Computed values

Task: estimate the r2SCAN on HSE06 geometries result for substitutional Ca on the Y site next to substitutional N on the O site in cubic Y2O3 (space group #206) (charge +1, spin 1/2, on the Y site with 6 O at a mean 2.28 Å, about C1 symmetry, nucleus: O with 4 Y at 2.22 to 2.35 Å, 3.01 Å from the atom with the most spin) (remark: the sign means little, as η is near 1).
Answer: ¹⁷O quadrupole coupling constant -0.63 MHz

Q: What does r2SCAN on HSE06 geometries give for substitutional B on the Mg site next to substitutional Sc on the Mg site in MgO (charge +1, spin 1/2, about Cs symmetry, nucleus: O with 6 Mg at 2.09 to 2.12 Å, 2.99 Å from the atom with the most spin)?
A: The ¹⁷O quadrupole coupling constant is 0.47 MHz and the net unpaired spin inside the atomic Voronoi polyhedron is 0.002 electrons.

Task: estimate the r2SCAN on HSE06 geometries result for substitutional W on the Hf site next to an O vacancy defect in HfZrO4 (space group #7) (polar orthorhombic phase, Hf and Zr in alternate (001) planes, charge +3, spin 1/2, on the O site with 2 Hf and 2 Zr at a mean 2.19 Å, about C1 symmetry, nucleus: O with 1 W at 1.95 Å, 2 Zr at 2.12 to 2.32 Å and 1 Hf at 2.64 Å, 1.95 Å from the atom with the most spin).
Answer: ¹⁷O quadrupole coupling constant 2.08 MHz and net unpaired spin inside the atomic Voronoi polyhedron 0.055 electrons

Q: What does r2SCAN on HSE06 geometries give for substitutional Zn on the La site in hexagonal La2O3 (space group #164) (charge +2, spin 3/2, about C3v symmetry, nucleus: O with 1 Zn at 2.00 Å and 3 La at 2.43 to 2.61 Å, 3.13 Å from the atom with the most spin, mean of 3 alike) (remark: a lower, rearranged state exists; the ground state is unsure)?
A: The ¹⁷O quadrupole coupling constant is -2.62 MHz and the net unpaired spin inside the atomic Voronoi polyhedron is 0.090 electrons.

Q: What does PBEsol on HSE06 geometries give for substitutional Si on the Hf site next to an O vacancy defect in ferroelectric orthorhombic HfO2 (charge -3, spin 1/2, on the O site with 3 Hf at a mean 2.10 Å, about C1 symmetry, nucleus: O with 3 Hf at 2.06 to 2.11 Å, 2.93 Å from the atom with the most spin) (remark: the electron may be partly the host's own; the sign means little, as η is near 1)?
A: The ¹⁷O quadrupole coupling constant is 1.48 MHz.

Q: What does HSE06 give for substitutional Hf on the Al site next to substitutional N on the O site in α-Al2O3 (charge -1, spin 1/2, about C1 symmetry, nucleus: O with 3 Al at 1.81 to 2.05 Å and 1 Hf at 2.21 Å, 2.21 Å from the atom with the most spin) (remark: the sign means little, as η is near 1)?
A: The ¹⁷O quadrupole coupling constant is 2.43 MHz and the nuclear quadrupole coupling asymmetry η is 0.95.

Task: estimate the r2SCAN on HSE06 geometries result for substitutional As on the Ge site next to substitutional N on the O site in argutite (GeO2) (charge +1, spin 1/2, about Cs symmetry, nucleus: O with 3 Ge at 1.87 to 1.91 Å, 2.69 Å from the atom with the most spin, mean of 2 alike).
Answer: ¹⁷O quadrupole coupling constant 7.69 MHz and net unpaired spin inside the atomic Voronoi polyhedron 0.020 electrons

Task: estimate the r2SCAN on HSE06 geometries result for Nb on Zr's site next to interstitial O in monoclinic ZrO2 (space group P21/c) (charge -2, spin 1/2, about C1 symmetry, nucleus: O with 1 Nb at 2.04 Å, 3 Zr at 2.14 to 2.85 Å and 1 O at 2.32 Å, 2.04 Å from the atom with the most spin).
Answer: ¹⁷O quadrupole coupling constant -1.95 MHz and net unpaired spin inside the atomic Voronoi polyhedron 0.024 electrons

Q: What does r2SCAN on HSE06 geometries give for P on Si's site next to Ti on Hf's site in HfSiO4 (space group I41/amd) (charge -1, spin 1, about Cs symmetry, nucleus: O with 1 Si at 1.60 Å, 1 Hf at 2.12 Å and 1 Ti at 2.13 Å, 2.13 Å from the atom with the most spin)?
A: The ¹⁷O quadrupole coupling constant is -2.74 MHz and the net unpaired spin inside the atomic Voronoi polyhedron is 0.042 electrons.

Task: estimate the PBEsol on HSE06 geometries result for Mg on Si's site next to interstitial O in 4H-SiC (space group P63mc) (4H polytype, charge +1, spin 1/2, on the quasi-cubic site of Si, about C1 symmetry, nucleus: O with 1 C at 1.31 Å, 1 Si at 1.70 Å and 1 Mg at 1.99 Å, part of the defect, 2.96 Å from the atom with the most spin).
Answer: ¹⁷O quadrupole coupling constant 8.72 MHz and net unpaired spin inside the atomic Voronoi polyhedron 0.002 electrons

Task: estimate the r2SCAN on HSE06 geometries result for substitutional Al on the Ti site next to substitutional F on the O site in rutile TiO2 (charge -1, spin 1/2, about C1 symmetry, nucleus: O with 3 Ti at 1.88 to 2.03 Å, 2.03 Å from the atom with the most spin, mean of 2 alike).
Answer: ¹⁷O quadrupole coupling constant 1.20 MHz and net unpaired spin inside the atomic Voronoi polyhedron 0.010 electrons

Q: What does r2SCAN on HSE06 geometries give for Ge on Si's site next to interstitial Na in alpha-quartz SiO2 (space group P3221) (charge 0, spin 1/2, about C1 symmetry, nucleus: O with 1 Si at 1.60 Å, 1 Ge at 1.91 Å and 1 Na at 2.41 Å, 1.91 Å from the atom with the most spin) (remark: this charge is never the stable one)?
A: The ¹⁷O quadrupole coupling constant is 4.05 MHz and the net unpaired spin inside the atomic Voronoi polyhedron is 0.177 electrons.

Task: estimate the r2SCAN on HSE06 geometries result for substitutional In on the Sn site next to substitutional In on the Sn site in rutile SnO2 (space group #136) (charge +1, spin 3/2, about C1 symmetry, nucleus: O with 1 Sn at 2.13 Å and 2 In at 2.22 to 2.29 Å, with the most spin) (remark: a lower, rearranged state exists; a state with opposed spins is lower; the ground state is unsure).
Answer: ¹⁷O quadrupole coupling constant -12.5 MHz and net unpaired spin inside the atomic Voronoi polyhedron 0.850 electrons

Task: estimate the r2SCAN on HSE06 geometries result for substitutional Mo on the Zn site in ZnO (charge +3, spin 1/2, about Cs symmetry, nucleus: O with 3 Zn at 1.95 to 1.98 Å and 1 Mo at 2.16 Å, 2.16 Å from the atom with the most spin) (remark: the sign means little, as η is near 1).
Answer: ¹⁷O quadrupole coupling constant 0.34 MHz

Q: What does r2SCAN on HSE06 geometries give for substitutional Sn on the Ga site next to a Ga vacancy defect in β-Ga2O3 (space group #12) (charge -1, spin 1/2, on the Ga site with 4 O at a mean 1.84 Å and the Ga site with 4 O at a mean 1.84 Å, about Cs symmetry, nucleus: O with 2 Ga at 1.98 to 1.99 Å, with the most spin) (remark: this charge is never the stable one)?
A: The ¹⁷O quadrupole coupling constant is -14.0 MHz and the net unpaired spin inside the atomic Voronoi polyhedron is 0.896 electrons.